Calculated properties

| formula | space group | case | method | remark | result |
|---|---|---|---|---|---|
| 1T-platinum disulphide | - | under biaxial strain of +1% in the (10-10) plane | LMBJ | doubtful | effective mass of electrons 0.40 m_e |
| Y4CoCuS2 | Amm2 | -1.5% biaxial strain in the (001) plane | r2SCAN | - | atomic volume 20.7 A^3/atom |
| LaCo | P63/mmc | -0.5% biaxial strain in the (0001) plane | PBEsol+DMFT | - | largest long-lived d-shell local moment in the paramagnetic state 0.430 μB; largest instantaneous d-electron local moment 1.468 μB; quasi-particle mass in units of the bare band mass 1.758 |
| monoclinic Zr4HfMoN6 | C2/m, #12 | - | HSE06 | - | formation energy -1.29 eV/atom |
| PbGe7 | P-4m2 | - | r2SCAN | - | formation energy 0.10 eV/atom |
| Zn2Ge3O8 | C2/m | - | r2SCAN | - | formation energy -1.79 eV/atom |
| tetragonal UCd | P4/mmm, #123 | - | PBEsol | - | average distance from each atom to its closest neighbor 2.767 angstrom; length of lattice vector a 2.767 angstrom; c lattice constant 5.293 angstrom; average Cd-site bond length (12 nearest neighbors) 3.117 angstrom |
| CBrAs | R3m | -0.5% biaxial strain in the (0001) plane | LDA | - | calculated minimum direct band gap 2.349 eV |